Calculated properties

## WSO6 (space group Cmmm, orthorhombic)
r²SCAN results
average electron effective mass: 0.55 m0

## CrV2CN2 (space group Fmmm, orthorhombic), -0.5% biaxial strain in the (001) plane
GGA-PBEsol results
V/N: 8.4 Å^3/atom

## ZrSnPtS6 (space group P3m1, trigonal), +0.5% biaxial strain in the (0001) plane
HSE06+D3 results
V/N: 21.8 Å^3/atom

## CoNi3Cu2 (space group P-3m1, trigonal)
EAM (force field) results
compression modulus: 156 GPa

## PtCo2Pd (space group P3m1, trigonal)
rMS-RPBEl results
average DOS within approximately ±0.2 eV of the Fermi level: 0.787 states/eV per atom
average electron speed at the Fermi level: 4.003 10⁵ m/s
near-EF spin polarization: -53.93 %
largest single-site spin moment (m_max): 1.998 μ_B

## HfZrTi2Nb4Ge4 (space group Amm2), -1% uniaxial strain along [100]
r²SCAN results
longest Ge bond length in the first coordination shell: 2.797 Å
strain averaged over the two transverse directions: 0.170 %

## Rb2ZrI3Br3 (space group R-3m, rhombohedral), at 3 GPa
HSE results
calculated energy band gap: 2.52 eV

## Cs2InH4F (space group P4/mmm, tetragonal)
mTASK results
average electron effective mass: 0.56 m0

## ordered Ga0.5In0.5P0.5As0.5 (space group Pmm2, orthorhombic)
r²SCAN results
V/N: 24.2 Å^3/atom

## AuGa (space group P21/m, monoclinic), on the lattice of AuAl
HSE results
average DOS within approximately ±0.2 eV of the Fermi level: 0.226 states/eV per atom

## TaMo3Se6Te2 (space group Cm, monoclinic)
r²SCAN results
remark: doubtful: it includes the strain energy of another functional's geometry
enthalpy of formation: -0.65 eV per atom

## Ba2MnVO6 (space group Fm-3m, cubic), at 10 GPa
PBEsol+SOC results
magnetic moment per atom: 0.21 μB per atom